rhombohedral thallium niobium vanadium chloride Tl2Nb6VCl18(01-12) surface (R-3, no. 148), terminated by Tl over Cl, from the bulk band edges / r2SCAN+U / ionization potential (IP) 4.60 eV
triclinic MnFe(BO3)2(011) surface (P-1, no. 2), terminated by 2 O over MnFeB2O2, from the bulk band edges / r2SCAN+U / ionization potential (IP) 7.06 eV